{"compound": "La2HPO2", "space_group": "Cmcm", "method": "the RPA on the rivals' mixture (on r²SCAN's orbitals)", "energy above the mixture of competing phases (RPA) [meV/atom]": -7}
{"compound": "La2SnO2S2", "space_group": "R-3m", "method": "the RPA on the rivals' mixture (on r²SCAN's orbitals)", "energy above the mixture of competing phases (RPA) [meV/atom]": 54}